| Compound | Symmetry | Case | Functional | Remark | Result |
|---|---|---|---|---|---|
| rhodium | Fm-3m | freestanding (100) thin film (t = 2.28 nm), [011] transport, 12 ML slab, 300 K | RPBE on rescaled r²SCAN geometries | not checked against measurements | ballistic conductance per width (Fermi level shifted by -0.2 eV) 50.8 G₀/nm; ballistic conductance per width (Fermi level shifted by -0.1 eV) 51.7 G₀/nm; ballistic conductance per width (Fermi level shifted by +0.1 eV) 52.3 G₀/nm; ballistic conductance per width (Fermi level shifted by +0.2 eV) 53.1 G₀/nm |
| Ru | P63/mmc | free-standing 1.71 nm thick (0001) film, 8 atomic layers, with 7.9 H atoms/nm² adsorbed in an ordered layer on the top face, 300 K, current along [11-20] | r²SCAN | not checked against measurements | ballistic conductance per width (Fermi level shifted by -0.2 eV) 29.4 G₀/nm; ballistic conductance per width (Fermi level shifted by -0.1 eV) 29.7 G₀/nm; ballistic conductance per width (Fermi level shifted by +0.1 eV) 30.6 G₀/nm; ballistic conductance per width (Fermi level shifted by +0.2 eV) 33.1 G₀/nm |
| copper | Fm-3m | freestanding (111) thin film (t = 0.62 nm), slab of 3 atomic layers, ordered F adlayer (9 atoms/nm²) on the top surface, 300 K, transport along [10-1] | PBEsol on rescaled r²SCAN geometries | not checked against measurements | ballistic conductance per width 6.29 G₀/nm; ballistic conductance per cross-sectional area 0.789 ×10¹⁵ S/m²; ratio to the bulk's ballistic conductance per area 0.667; ratio to the bulk's conductivity (at the same constant relaxation time) 0.449; ratio to the clean film's ballistic conductance (along the same crystal direction) 0.599 |
| Co | Fm-3m | free-standing 1.4 nm thick (111) film, 7 atomic layers, 300 K, current along [1-21] | PBEsol | not checked against measurements | ballistic conductance per width (Fermi level shifted by -0.2 eV) 20.4 G₀/nm; ballistic conductance per width (Fermi level shifted by -0.1 eV) 21.7 G₀/nm; ballistic conductance per width (Fermi level shifted by +0.1 eV) 23.3 G₀/nm; ballistic conductance per width (Fermi level shifted by +0.2 eV) 24.4 G₀/nm |
| WSi2 | I4/mmm | free-standing 2.97 nm thick (101) film, 30 atomic layers, both faces Si-terminated and cut 0.99 Å above the next W layer, 300 K, current along [1-1-1] | PBEsol + non-self-consistent spin-orbit coupling on rescaled r²SCAN geometries | not checked against measurements | ballistic conductance per width (Fermi level shifted by -0.2 eV) 10.0 G₀/nm; ballistic conductance per width (Fermi level shifted by -0.1 eV) 9.42 G₀/nm; ballistic conductance per width (Fermi level shifted by +0.1 eV) 8.12 G₀/nm; ballistic conductance per width (Fermi level shifted by +0.2 eV) 6.87 G₀/nm |
| IrAl | Pm-3m | freestanding (110) thin film (t = 0.64 nm), [001] transport, 3 ML slab, 300 K | PBEsol on rescaled r²SCAN geometries | not checked against measurements | ballistic conductance per width 8.85 G₀/nm; ballistic conductance per cross-sectional area 1.08 ×10¹⁵ S/m²; ratio to the bulk's ballistic conductance per area 3.16; ratio to the bulk's conductivity (at the same constant relaxation time) 2.61 |
| cobalt aluminide | Pm-3m | freestanding (111) thin film (t = 1.22 nm), 15 atomic layers, Al-terminated on both sides, T = 300 K, transport along [10-1] | RPBE on rescaled PBEsol geometries | not checked against measurements | ballistic conductance per width (Fermi level shifted by -0.2 eV) 9.63 G₀/nm; ballistic conductance per width (Fermi level shifted by -0.1 eV) 10.0 G₀/nm; ballistic conductance per width (Fermi level shifted by +0.1 eV) 7.39 G₀/nm; ballistic conductance per width (Fermi level shifted by +0.2 eV) 6.90 G₀/nm |
| tungsten | Im-3m | freestanding (110) thin film (t = 2.24 nm), [1-1-1] transport, 10 ML slab, 300 K | PBEsol on rescaled r²SCAN geometries | not checked against measurements | ballistic conductance per width 30.7 G₀/nm; ballistic conductance per cross-sectional area 1.07 ×10¹⁵ S/m²; ratio to the bulk's ballistic conductance per area 1.12; ratio to the bulk's conductivity (at the same constant relaxation time) 0.934 |
| copper dialuminide | I4/mcm | freestanding (100) thin film (t = 2.9 nm), 29-layer slab, Al-terminated on both sides, outermost Al–Al interlayer spacing 1.09 Å before relaxation, transport along [001] at 300 K | r²SCAN | not checked against measurements | ballistic conductance per width 32.2 G₀/nm; ballistic conductance per cross-sectional area 0.861 ×10¹⁵ S/m²; ratio to the bulk's ballistic conductance per area 0.772; ratio to the bulk's conductivity (at the same constant relaxation time) 0.629 |
| platinum | Fm-3m | freestanding (110) thin film (t = 1.8 nm), [001] transport, 13 ML slab, 300 K | RPBE on rescaled PBEsol geometries | not checked against measurements | ballistic conductance per width 37.6 G₀/nm; ballistic conductance per cross-sectional area 1.59 ×10¹⁵ S/m²; ratio to the bulk's ballistic conductance per area 0.771; ratio to the bulk's conductivity (at the same constant relaxation time) 0.589 |
| titanium nitride | Fm-3m | freestanding (100) thin film (t = 0.64 nm), [001] transport, 3 ML slab, 300 K | RPBE on rescaled r²SCAN geometries | not checked against measurements | ballistic conductance per width (Fermi level shifted by -0.2 eV) 8.64 G₀/nm; ballistic conductance per width (Fermi level shifted by -0.1 eV) 8.81 G₀/nm; ballistic conductance per width (Fermi level shifted by +0.1 eV) 8.90 G₀/nm; ballistic conductance per width (Fermi level shifted by +0.2 eV) 9.09 G₀/nm |
| nickel monosilicide | Pnma | freestanding (010) thin film (t = 1.84 nm), slab of 11 atomic layers, ordered F adlayer (3.5 atoms/nm²) on the top surface, 300 K, transport along [100] | r²SCAN | not checked against measurements | ballistic conductance per width 12.8 G₀/nm; ballistic conductance per cross-sectional area 0.539 ×10¹⁵ S/m²; ratio to the bulk's ballistic conductance per area 0.833; ratio to the bulk's conductivity (at the same constant relaxation time) 0.595; ratio to the clean film's ballistic conductance (along the same crystal direction) 0.884 |
| silver | Fm-3m | freestanding (100) thin film (t = 0.62 nm), [011] transport, 3 ML slab, 300 K | PBEsol + non-self-consistent spin-orbit coupling on rescaled r²SCAN geometries | not checked against measurements | ballistic conductance per width 7.62 G₀/nm; ballistic conductance per cross-sectional area 0.971 ×10¹⁵ S/m²; ratio to the bulk's ballistic conductance per area 1.05; ratio to the bulk's conductivity (at the same constant relaxation time) 0.950 |
| Ta | Im-3m | free-standing 1.87 nm thick (110) film, 8 atomic layers, 300 K, current along [001] | PBEsol + non-self-consistent spin-orbit coupling on rescaled r²SCAN geometries | not checked against measurements | ballistic conductance per width (Fermi level shifted by -0.2 eV) 42.5 G₀/nm; ballistic conductance per width (Fermi level shifted by -0.1 eV) 41.6 G₀/nm; ballistic conductance per width (Fermi level shifted by +0.1 eV) 38.4 G₀/nm; ballistic conductance per width (Fermi level shifted by +0.2 eV) 36.2 G₀/nm |
| tantalum phosphide | I41md | freestanding (112) thin film (t = 0.65 nm), Ta-terminated upper face, dissimilar lower face, 6 atomic layers, I ∥ [11-1] at 300 K | PBEsol + non-self-consistent spin-orbit coupling on rescaled r²SCAN geometries | not checked against measurements; functionals differ widely on its moments | ballistic conductance per width 2.47 G₀/nm; ballistic conductance per cross-sectional area 0.295 ×10¹⁵ S/m²; ratio to the bulk's ballistic conductance per area 12.5; ratio to the bulk's conductivity (at the same constant relaxation time) 7.05 |
| tungsten carbide | P-6m2 | freestanding (0001) thin film (t = 0.71 nm), 5 atomic layers, W-terminated on both sides, T = 300 K, transport along [11-20] | PBEsol + non-self-consistent spin-orbit coupling on rescaled r²SCAN geometries | not checked against measurements | ballistic conductance per width (Fermi level shifted by -0.2 eV) 5.88 G₀/nm; ballistic conductance per width (Fermi level shifted by -0.1 eV) 6.04 G₀/nm; ballistic conductance per width (Fermi level shifted by +0.1 eV) 5.89 G₀/nm; ballistic conductance per width (Fermi level shifted by +0.2 eV) 5.43 G₀/nm |
| molybdenum phosphide | P-6m2 | freestanding (0001) thin film (t = 1.75 nm), conduction along [11-20] at 300 K, ordered array of 5.5 hydrogen adatoms per nm² on the upper face of 11 atomic layers ending in molybdenum on both sides | PBEsol + non-self-consistent spin-orbit coupling on rescaled r²SCAN geometries | not checked against measurements | ballistic conductance per width 12.4 G₀/nm; ballistic conductance per cross-sectional area 0.555 ×10¹⁵ S/m²; ratio to the bulk's ballistic conductance per area 0.884; ratio to the bulk's conductivity (at the same constant relaxation time) 0.497; ratio to the clean film's ballistic conductance (along the same crystal direction) 0.904 |
| nickel monoaluminide | Pm-3m | freestanding (110) thin film (t = 0.81 nm), [1-10] transport, 4 ML slab, 300 K | RPBE on rescaled r²SCAN geometries | not checked against measurements | ballistic conductance per width 11.3 G₀/nm; ballistic conductance per cross-sectional area 1.06 ×10¹⁵ S/m²; ratio to the bulk's ballistic conductance per area 1.07; ratio to the bulk's conductivity (at the same constant relaxation time) 0.941 |
| cobalt disilicide | Fm-3m | freestanding (110) thin film (t = 1.88 nm), [1-10] transport, 10 ML slab, 300 K | RPBE on rescaled r²SCAN geometries | not checked against measurements | ballistic conductance per width (Fermi level shifted by -0.2 eV) 16.5 G₀/nm; ballistic conductance per width (Fermi level shifted by -0.1 eV) 15.7 G₀/nm; ballistic conductance per width (Fermi level shifted by +0.1 eV) 15.7 G₀/nm; ballistic conductance per width (Fermi level shifted by +0.2 eV) 15.2 G₀/nm |
| nickel disilicide | Fm-3m | freestanding (110) thin film (t = 0.38 nm), [001] transport, 2 ML slab, 300 K | PBEsol on rescaled r²SCAN geometries | not checked against measurements | ballistic conductance per width (Fermi level shifted by -0.2 eV) 3.11 G₀/nm; ballistic conductance per width (Fermi level shifted by -0.1 eV) 3.06 G₀/nm; ballistic conductance per width (Fermi level shifted by +0.1 eV) 4.17 G₀/nm; ballistic conductance per width (Fermi level shifted by +0.2 eV) 4.74 G₀/nm |
| Al3Ti | I4/mmm | free-standing 0.64 nm thick (001) film, D022 structure, 3 atomic layers, both faces Al-terminated, 300 K, current along [010] | PBEsol on rescaled r²SCAN geometries | not checked against measurements | ballistic conductance per width (Fermi level shifted by -0.2 eV) 3.10 G₀/nm; ballistic conductance per width (Fermi level shifted by -0.1 eV) 3.73 G₀/nm; ballistic conductance per width (Fermi level shifted by +0.1 eV) 5.90 G₀/nm; ballistic conductance per width (Fermi level shifted by +0.2 eV) 5.86 G₀/nm |
| molybdenum | Im-3m | freestanding (100) thin film (t = 1.1 nm), slab of 7 atomic layers, ordered H adlayer (10.1 atoms/nm²) on the top surface, 300 K, transport along [011] | PBEsol on rescaled r²SCAN geometries | not checked against measurements | ballistic conductance per width (Fermi level shifted by -0.2 eV) 12.4 G₀/nm; ballistic conductance per width (Fermi level shifted by -0.1 eV) 12.7 G₀/nm; ballistic conductance per width (Fermi level shifted by +0.1 eV) 12.4 G₀/nm; ballistic conductance per width (Fermi level shifted by +0.2 eV) 11.7 G₀/nm |
| RuAl | Pm-3m | free-standing 0.45 nm thick (100) film, 3 atomic layers, both faces Al-terminated, 300 K, current along [010] | PBEsol + non-self-consistent spin-orbit coupling on rescaled r²SCAN geometries | not checked against measurements; run without spin, though it may be magnetic | ballistic conductance per width 4.19 G₀/nm; ballistic conductance per cross-sectional area 0.726 ×10¹⁵ S/m²; ratio to the bulk's ballistic conductance per area 0.574; ratio to the bulk's conductivity (at the same constant relaxation time) 0.350 |
| NbAs | I41md | free-standing 1.21 nm thick (100) film, 7 atomic layers, 300 K, current along [001] | r²SCAN | not checked against measurements; magnetic here, unlike the bulk, perhaps spuriously; functionals differ widely on its moments; very sensitive to the Fermi level | ballistic conductance per width 1.47 G₀/nm; ballistic conductance per cross-sectional area 0.0936 ×10¹⁵ S/m²; ratio to the bulk's ballistic conductance per area 4.51; ratio to the bulk's conductivity (at the same constant relaxation time) 2.60; share of the ballistic conductance in the majority spin channel 59 % |
| osmium | P63/mmc | freestanding (0001) thin film (t = 0.43 nm), [1-100] transport, 2 ML slab, 300 K | PBEsol + non-self-consistent spin-orbit coupling on rescaled r²SCAN geometries | not checked against measurements | ballistic conductance per width 8.47 G₀/nm; ballistic conductance per cross-sectional area 1.53 ×10¹⁵ S/m²; ratio to the bulk's ballistic conductance per area 1.40; ratio to the bulk's conductivity (at the same constant relaxation time) 1.07 |
| tantalum arsenide | I41md | freestanding (112) thin film (t = 1.8 nm), Ta-terminated upper face, dissimilar lower face, 16 atomic layers, I ∥ [11-1] at 300 K | PBEsol on rescaled r²SCAN geometries | not checked against measurements; functionals differ widely on its moments | ballistic conductance per width (Fermi level shifted by -0.2 eV) 2.90 G₀/nm; ballistic conductance per width (Fermi level shifted by -0.1 eV) 4.06 G₀/nm; ballistic conductance per width (Fermi level shifted by +0.1 eV) 4.32 G₀/nm; ballistic conductance per width (Fermi level shifted by +0.2 eV) 3.02 G₀/nm |
| iridium | Fm-3m | freestanding (111) thin film (t = 1.11 nm), [10-1] transport, 5 ML slab, 300 K | PBEsol on rescaled r²SCAN geometries | not checked against measurements | ballistic conductance per width (Fermi level shifted by -0.2 eV) 27.2 G₀/nm; ballistic conductance per width (Fermi level shifted by -0.1 eV) 27.9 G₀/nm; ballistic conductance per width (Fermi level shifted by +0.1 eV) 25.9 G₀/nm; ballistic conductance per width (Fermi level shifted by +0.2 eV) 24.2 G₀/nm |
| rhodium silicide | Pnma | freestanding (001) thin film (t = 0.64 nm), atomic layers: 8, termination: Si on Rh (both faces), unrelaxed first interlayer spacing: 0.93 Å, temperature: 300 K, current direction: [010] | PBEsol + non-self-consistent spin-orbit coupling on rescaled r²SCAN geometries | not checked against measurements | ballistic conductance per width 4.31 G₀/nm; ballistic conductance per cross-sectional area 0.526 ×10¹⁵ S/m²; ratio to the bulk's ballistic conductance per area 1.40; ratio to the bulk's conductivity (at the same constant relaxation time) 1.50 |
| scandium trialuminide | Pm-3m | freestanding (111) thin film (t = 1.18 nm), slab of 5 atomic layers, ordered Cl adlayer (3.5 atoms/nm²) on the top surface, 300 K, transport along [1-21] | RPBE on rescaled r²SCAN geometries | not checked against measurements | ballistic conductance per width (Fermi level shifted by -0.2 eV) 5.54 G₀/nm; ballistic conductance per width (Fermi level shifted by -0.1 eV) 4.04 G₀/nm; ballistic conductance per width (Fermi level shifted by +0.1 eV) 4.27 G₀/nm; ballistic conductance per width (Fermi level shifted by +0.2 eV) 4.84 G₀/nm |
| platinum silicide | Pnma | freestanding (010) thin film (t = 0.54 nm), [100] transport, 3 ML slab, 300 K | PBEsol + non-self-consistent spin-orbit coupling on rescaled r²SCAN geometries | not checked against measurements | ballistic conductance per width 3.79 G₀/nm; ballistic conductance per cross-sectional area 0.545 ×10¹⁵ S/m²; ratio to the bulk's ballistic conductance per area 1.21; ratio to the bulk's conductivity (at the same constant relaxation time) 0.755 |
| aluminum | Fm-3m | freestanding (111) thin film (t = 2.99 nm), [1-21] transport, 13 ML slab, 300 K | r²SCAN | not checked against measurements | ballistic conductance per width 44.3 G₀/nm; ballistic conductance per cross-sectional area 1.15 ×10¹⁵ S/m²; ratio to the bulk's ballistic conductance per area 0.805; ratio to the bulk's conductivity (at the same constant relaxation time) 0.677 |
| MoSi2 | I4/mmm | free-standing 1.19 nm thick (101) film, 12 atomic layers, both faces Si-terminated and cut 0.99 Å above the next Mo layer, 300 K, current along [010] | RPBE on rescaled r²SCAN geometries | not checked against measurements | ballistic conductance per width (Fermi level shifted by -0.2 eV) 8.54 G₀/nm; ballistic conductance per width (Fermi level shifted by -0.1 eV) 8.21 G₀/nm; ballistic conductance per width (Fermi level shifted by +0.1 eV) 6.33 G₀/nm; ballistic conductance per width (Fermi level shifted by +0.2 eV) 5.11 G₀/nm |